Simulation summary

Q: What does detailed balance with unit sticking on optB88-vdW//rev-vdW-DF2 give for Ru(CH2CHCHCH2)(PhEt) adsorbed on Ru(10-11) (PhEt: ethylbenzene) (remark: the same calculation in rev-vdW-DF2 missed its lab check on binding energies)?
A: The common logarithm of the desorption rate coefficient k_des in s⁻¹ at 200 °C is -34.0, the common logarithm of the desorption rate coefficient k_des in s⁻¹ at 300 °C is -24.9 and the common logarithm of the desorption rate coefficient k_des in s⁻¹ at 400 °C is -18.5.

Q: What does rev-vdW-DF2 give for a 3-layer stack of InSe in AbbA BccB AbbA stacking (planes listed from the bottom, A/B/C for anions, doped via symmetric top and back gates, Fermi-Dirac smearing of 300 K, atomic coordinates frozen) (remark: not checked against measurements; rough if the carriers fill a light pocket)?
A: The μ − E_VBM at an areal hole density of 3×10¹³ cm⁻² is 14 meV, the μ − E_VBM at an areal hole density of 1×10¹³ cm⁻² is 51 meV, the μ − E_VBM at an areal hole density of 0.3×10¹³ cm⁻² is 85 meV, the electron chemical potential referenced to the conduction band minimum (CBM) at n2D = 0.3×10¹³ cm⁻² is 67 meV, the electron chemical potential referenced to the conduction band minimum (CBM) at n2D = 1×10¹³ cm⁻² is 146 meV and the electron chemical potential referenced to the conduction band minimum (CBM) at n2D = 3×10¹³ cm⁻² is 409 meV.

Q: What does optB88-vdW//rev-vdW-DF2 give for atomic Cl adsorbed on Al/Sc-terminated Al3Sc(111) (remark: the same calculation in rev-vdW-DF2 missed its lab check on binding energies)?
A: The harmonic-oscillator adsorption free energy at 10 Pa, 200 °C is -3.05 eV, the harmonic-oscillator adsorption free energy at 10 Pa, 300 °C is -2.85 eV and the harmonic-oscillator adsorption free energy at 10 Pa, 400 °C is -2.65 eV.

Q: What does scalar-relativistic CCSD(T) give for an isolated pair of neutral H and Cu atoms (lowest electronic state found, relative to the separate atoms) (remark: not checked against measurements)?
A: The interatomic potential at 0.6 Å is 29.92 eV, the interatomic potential at 0.7 Å is 16.01 eV, the interatomic potential at 0.8 Å is 8.111 eV, the interatomic potential at 0.9 Å is 3.405 eV, the interatomic potential at 1 Å is 0.566 eV and the interatomic potential at 1.1 Å is -1.124 eV.

Task: estimate the rev-vdW-DF2 result for an ordered monolayer of the carboxylic acid C13H10O2 (R-COOH → RCOO* + H*, R = biphenyl-4-yl, H* on a surface anion) on clean (1̄11) surface of monoclinic HfO₂ (packing density 2.29 molecules/nm², 1 per supercell) (remark: this kind of calculation missed its lab check).
Answer: coating thickness t (highest atom of the surface before coating to highest atom of the monolayer, H ignored) 6.2 angstrom

Q: What does r2SCAN ΔSCF on r2SCAN+rVV10 geometries give for an N atom (bonded to 2 H and N, and to Al of the surface) of intact adsorbed N2H4 on bare α-Al₂O₃ (0001) substrate (coverage 0.73 × 10¹⁴ cm⁻²) (remark: not checked against measurements)?
A: The N 1s binding energy shift relative to N bonded to 2 H and N in gas-phase N₂H₄ is 1.23 eV, the initial-state contribution to the N 1s core-level shift relative to N bonded to 2 H and N in gas-phase N₂H₄ is 2.53 eV and the N 1s final-state shift vs. N with 2 H and one N as nearest neighbors in N₂H₄ vapor is -1.30 eV.

Task: estimate the HSE06 + Boltzmann transport with a constant mean free path result for Mo3 N1 Pd2 in P4₁32, cubic (after r2SCAN structural relaxation) (remark: the same calculation in r2SCAN missed its lab check; the mean Hall coefficient's sign depends on the scattering that is assumed).
Answer: 1/(e·abs(mean RH)) at 295 K 0.529 ×10²² cm⁻³ and carrier Hall mobility normalised to a mean free path of 1 nm at 295 K 2.25 cm²/(V s)

Q: What does PBEsol on HSE06 geometries give for a Ga vacancy with added 2 H (charge -1; 2.0 Å into the amorphous InGaZnO4 from the interface; nearest its centre are H at 1.0 Å, H at 1.1 Å and O at 1.6 Å) in a stack of bilayer of a-Al₂O₃ on top of a-InGaZnO₄ (remark: atoms' shifts narrowly missed their lab check; one small model of the interface; includes a wider rearrangement of the stack; a lower structure may be missing)?
A: The defect-induced initial-state O 1s core-level shift for one atom 3.3 Å from the defect center is -0.20 eV, the defect-induced initial-state Zn 2p core-level shift for one atom 3.4 Å from the defect center is -0.24 eV, the defect-induced ΔEB(O 1s) (initial state, one atom 3.4 Å from the defect center, lower of 2 distinct values there) is -0.45 eV, the defect-induced ΔEB(O 1s) (initial state, one atom 3.4 Å from the defect center, higher of 2 distinct values there) is -0.27 eV, the defect-induced initial-state Zn 2p core-level shift for one atom 3.6 Å from the defect center is 0.01 eV and the defect-induced initial-state In 3d core-level shift for one atom 3.6 Å from the defect center is -0.43 eV.

Task: estimate the r2SCAN+rVV10//rev-vdW-DF2 result for cleavage of CH₃CH(O)CH₂N(CH₂)CH₂* into CH₃CH(O)CH₂NCH₂* and CH₂* on δ-Ni₂Si(100) terminated by Ni (axis convention b < a < c) (remark: not checked against measurements).
Answer: ΔEr (each adsorbed species calculated separately) 0.16 eV

Task: estimate the ωB97M-V/SMD//B3LYP-D4 with no outer waters result for [In(C₂H₆O₇P₂)(H₂O)₄]+ (solvent: water) (octahedral, singlet, ligand bound by 2 phosphoryl O, protonated at alcohol O and phosphoryl O ×2; ligand, in any protonation state: 1-hydroxyethane-1,1-diphosphonate).
Answer: IAO partial charge of In 1.65 e, intrinsic atomic orbital charge on the 1-hydroxyethane-1,1-diphosphonate ligand -1.26 e, average IAO charge per water ligand 0.15 e and IAO charge on the most positive H 0.448 e

Q: What does rev-vdW-DF2 on r2SCAN+rVV10 geometries give for the reaction Si-O + HF → Si-F + H-O of one molecule with one Si-O bond in borosilicate glass (BSG) with 4 B atoms per 15 Si atoms (Si₃₀B₈O₇₂ cell) (for one representative 1.61 Å Si–O bond, attacked Si coordinated by 4 O, leaving O by 2 Si, Si–O–Si angle 148°) (remark: not checked against measurements; the glass is a bond-switching model)?
A: The ΔE(free molecule + empty glass → pre-reaction complex) is -0.39 eV.

Q: What does RPBE//rev-vdW-DF2 give for CH₂OH adspecies on the Si-terminated (011) surface of PtSi (cell axes b < a < c) (remark: the same calculation in rev-vdW-DF2 missed its lab check)?
A: The formation energy E_f with respect to gaseous CH₄, H₂O and H₂ is 1.04 eV.

Q: What does HSE06 ΔSCF on r2SCAN+rVV10 geometries give for a C atom (bonded to O and Co, and to O of the surface) of intact adsorbed CoCp(CO)2 on bare amorphous InGaZnO4 (coverage 0.86 per nm²) (remark: its lab check passed, but had no case like this; one small patch, and a learned potential made the glass; a bond of the surface opens; less sure, as electrons probably drifted into a level that the hole pulls down)?
A: The C 1s core-level binding energy (CLBE, from the surface's pre-adsorption vacuum level, aligned to one measured peak) is 293.61 eV.

Task: estimate the transition-state theory on r2SCAN+rVV10 result for MoCl5 adsorbed on a full inhibitor layer of trimethoxy(phenyl)silane (bound by SiPh(OMe)3 + H* → SiC8H11O2* + CH4O; 2.1 per nm²) on a-SiO₂ with an OH site density of 4.1 sites/nm² (simulation cell cross-section 1.45 nm²) (remark: not checked against measurements; one patch of a glass that a learned potential made; the slab has a lower form; with estimated vibrations).
Answer: Ea(molecular desorption, 400 °C) in the Arrhenius rate law 0.53 eV, log10(A_des / s⁻¹) for molecular desorption at 400 °C 16.5, base-10 logarithm of the rate constant for desorption of the intact molecule in s⁻¹ at 250 °C 11.4 and base-10 logarithm of the rate constant for desorption of the intact molecule in s⁻¹ at 400 °C 12.6

Q: What does r2SCAN+rVV10 give for polar orthorhombic (Pca21) ZrO2 with N on 3.12% of the anion sites and compensating vacancies on 1.56% of the O sites (stress-free, Zr32O61N2 cell)?
A: The V per cation is 34.02 Å^3 and the mean polar off-site displacement of the anion sublattice from fluorite is 0.273 angstrom.

Q: What does rev-vdW-DF2 give for CH₂CCHCCH on the mixed aluminum/nickel-terminated NiAl (110) surface (remark: this method missed its lab check)?
A: The surface binding energy of the adsorbate, Eb (negative if bound) is -2.97 eV and the formation energy relative to CH₄(g) and H₂(g) is 6.40 eV.

Task: estimate the r²SCAN result for In interstitial in carbon-doped oxide (SiCOH) with CH3:Si = 2:3 (charge state +2, EF at midgap, averaged over the lowest-energy site of each cell) (remark: not checked against measurements; the glass is a bond-switching model).
Answer: heat of solution relative to bulk In 4.48 eV and insertion energy relative to an isolated In atom 2.08 eV

Q: What does LAK on r2SCAN geometries give for an O atom (bonded to 2 In and 1 Zn at 1.90 to 2.16 Å) in amorphous 5:1:6 indium-gallium-zinc oxide (defect-free quenched configuration #2) (remark: such values missed their lab check; a learned potential made the glass)?
A: The electric quadrupole coupling constant C_Q of the O-17 nucleus is 2.95 MHz.

Task: estimate the LC-ωPBE-D3(BJ)/SMD//B3LYP-D4 result for CH₃C(O)OOH + GeH(GeH₃)₂(SiH₃) → CH₃COOH + Ge(OH)(GeH₃)₂(SiH₃) (in water) (1 M undissociated species in pure water, implicit solvent only) (remark: checked against only a few measurements).
Answer: reaction free energy at 25 °C -350.1 kJ mol⁻¹

Q: What does r2SCAN+rVV10 give for the reaction Si-H* + MoCl5 → Si-Cl* + MoHCl4 (ligand's swap with surface hydrogen) on Si(100)-(2×1), with one H on each dimer atom (1.18 nm² cell)?
A: The Si-Cl internuclear distance across the new bond in the optimized product structure is 2.08 angstrom.

Task: estimate the scalar-relativistic r2SCAN result for an isolated pair of neutral Ne and Sb atoms (lowest electronic state found, spin-unrestricted).
Answer: Nα − Nβ at R = 3 Å 3 and Nα − Nβ at R = 3.25 Å 3

Q: What does PBEsol with a finer k-mesh on r2SCAN+rVV10 geometries give for the W/o-Hf₀.₅Zr₀.₅O₂/W stack in short circuit ((001)-oriented Pca2_1 film, (110)-oriented metal) (bcc tungsten constrained to the film's in-plane cell, ordered alloy 8 cationic layers thick, one domain, sharp interfaces, 1/2 surplus hydrogen per outer-layer cation on the top-electrode side, polarization defined against cubic fluorite and pointing to that side) (remark: the same calculation in HSE06 missed its lab check)?
A: The electron SBH at the interface on the tail side of the polarization vector is 1.38 eV, the EC − EF at the interface that the polarisation points towards is 1.50 eV, the hole barrier Φh at the interface with negative bound polarization charge is 2.67 eV and the Schottky barrier for holes ΦBp (P toward the contact) is 2.55 eV.

Q: What does binary-encounter-Bethe (BEB) theory on Hartree-Fock orbitals with an ωB97M-V threshold give for gaseous Cu(CNMe) (name: (methyl isocyanide)copper) (remark: not checked against measurements; Hartree-Fock's electronic state may differ from DFT's)?
A: The Maxwellian electron-impact ionization rate coefficient at Te = 2 eV is 2.8e-15 m³/s, the Maxwellian electron-impact ionization rate coefficient at Te = 3 eV is 9.3e-15 m³/s, the Maxwellian electron-impact ionization rate coefficient at Te = 5 eV is 2.9e-14 m³/s and the Maxwellian electron-impact ionization rate coefficient at Te = 10 eV is 8.9e-14 m³/s.

Q: What does r2SCAN+rVV10 give for the reaction Al (second layer) + Si (top layer) → Al (top layer) + Si (second layer) (direct exchange between the top two layers; the two bonded atoms swap places directly, with no adatom or vacancy to help) on clean Si(001)-2×1 at an in-plane strain of +1.5% (periodic surface cell, 2.44 nm²) (remark: not checked against measurements; a bare dimer is flat rather than buckled in some state; on this stretched face a flat dimer may be lower)?
A: The E_rxn is -0.41 eV and the energy of reaction to the product, lowest-energy site found is -0.59 eV.